Computed values

* intermetallic MgZnCd3In3 [P1]: PBEsol mean bond length at the Zn site for 12-fold coordination 3.113 Å
* Mg3ZnCd6In6 [P1]: PBEsol mean bond length at the Zn site for 12-fold coordination 3.105 Å